low-density a-InGaZnO4 (ρ = 4.75 g/cm³), In atom (bonded to 4 O at 2.02 to 2.09 Å), undefected host, quenched structure no. 7 by r2SCAN with semicore states (remark: such values missed their lab check, which had only other elements; a learned potential made the glass) → C_Q(¹¹⁵In) 402 MHz